Computed values

clean Ir(111), Br atom (bonded to 3 Ir of the surface) of reacted HBr (split into Br (on Ir) and H (on Ir)), surface coverage 0.98 nm⁻² / r2SCAN+rVV10 (remark: other products may be lower) / shortest bond length Br-Ir (to the surface) 2.57 Å / longest bond length Br-Ir (to the surface) 2.60 Å / height above the adsorbate-free surface's top heavy atom 2.0 Å